## SrBi3Fe3TiO12 (R3)
r2SCAN+U results
electron occupation of the 6s subshell per bismuth atom: 1.8
normalized first moment of the occupied Bi 6s projected density of states about the VBM: -8.27 eV
electron occupation of the 6p subshell per bismuth atom: 1.3
normalized first moment of the occupied Bi 6p projected density of states about the VBM: -3.50 eV
electron occupation of the 3d subshell per iron atom: 5.7
normalized first moment of the occupied Fe 3d projected density of states about the VBM: -5.48 eV

## La3Cu2Ag (P4/mmm)
r²SCAN results
average atomic basin volume of lanthanum from Bader analysis: 24.4 Å³
average atomic basin volume of copper from Bader analysis: 24.9 Å³
average atomic basin volume of silver from Bader analysis: 29.5 Å³

## MgAgIn14 (P4/mmm)
r²SCAN results
spectral reflectance R(λ) at 450 nm: 90 %
spectral reflectance R(λ) at 550 nm: 90 %
spectral reflectance R(λ) at 633 nm: 90 %
spectral reflectance R(λ) at 650 nm: 90 %

## NbC (P63/mmc)
r²SCAN results
CIELAB lightness L*: 74
CIE a*: 6
CIE b*: 5
C*: 8

## La3AuZn2 (P4/mmm)
r²SCAN results
mean Bader charge on lanthanum atoms: 1.25 e
mean Bader charge on gold atoms: -1.54 e
mean Bader charge on zinc atoms: -1.11 e

## SrCrF6 (C2/m)
HSE06 results
max. abs. magnetic moment per Cr atom (within atomic spheres): 1.63 μB

## Y4Pt3Ga (Pmm2)
r²SCAN results
interband imaginary permittivity ε″ at 0.5 eV: 73
interband imaginary permittivity ε″ at 0.75 eV: 51
interband imaginary permittivity ε″ at 1 eV: 35
interband imaginary permittivity ε″ at 1.25 eV: 26
interband imaginary permittivity ε″ at 1.5 eV: 22
interband imaginary permittivity ε″ at 2 eV: 10

## La5MgIr3O16 (P-1)
r²SCAN results
hydrostatic pressure coefficient of the energy gap: -4.6 meV/GPa
calculated ∂Eg/∂(ln V): 0.69 eV
calculated volume deformation potential of the minimum direct band gap: -0.29 eV
volume scaling exponent of the magnetic moment: 0.29
bulk modulus of elasticity: 151 GPa

## Sc6Zn5Al (Cmmm)
r²SCAN results
cell volume per atom: 19 Å³/atom

## Sr8Sb5I (I-4)
HSE06 results
calculated Eg (direct): 1.81 eV
bandgap calculated with spin–orbit coupling (SOC): 1.62 eV
calculated lowest direct bandgap including spin-orbit interaction: 1.62 eV

## Hf2Ni9Ga (P4/mmm)
r²SCAN results
electron occupation of the 4p subshell per gallium atom: 2.5
EF-referenced center of mass of the occupied Ga 4p partial DOS: -4.31 eV

## CaNiZn11 (C2/m)
r²SCAN results
Ca 3d contribution to N(EF) in states per eV per Ca atom: 0.81
Ni 3d contribution to N(EF) in states per eV per Ni atom: 0.63
Zn 3d contribution to N(EF) in states per eV per Zn atom: 0.009